Simulation summary

* PoBr2 (P2_1/c, No. 14): perturbation theory for the dielectric response (r²SCAN) ε_∞ (polaron model input) 6.59
* Ba2Zn2As2O (P-6m2, No. 187): derived from G0W0@r²SCAN (with r²SCAN's spin-orbit coupling added) calculated absolute deviation of the G0W0 bandgap with spin-orbit coupling from 1.7 eV 0.52 eV
* tetragonal LiInO2: HSE06 calculated E_g (direct) 4.15 eV, density ρ 5.84 g cm⁻³, energy relative to competing phases -35 meV/atom
* K2CuAlF6 (I4/mmm): r2SCAN density ρ 3.50 g cm⁻³, cohesive energy per atom 4.48 eV per atom
* Hg2BrF3 (P3m1, No. 156): r²SCAN+D4 density ρ 8.09 g cm⁻³, energy relative to competing phases 80 meV/atom
* TiSb12O20 (I23, No. 197): r2SCAN ΔE_f -1.50 eV per atom
* LuWSe2Br3 (P-3, No. 147): r²SCAN+rVV10 with independent particles and HSE06's gap ion-clamped dielectric constant within the independent-particle approximation (IPA) 6.48, spread of the absorption onset energy E_onset between polarisations 0.99 eV, maximum theoretical power conversion efficiency (PCE) of a solar absorber layer 500 nm thick 23.0 %, linear absorption coefficient at a wavelength of 589 nm 6.19 per μm
* CaMgSi2N4 (I-4): HSE06 calculated E_g (direct) 5.31 eV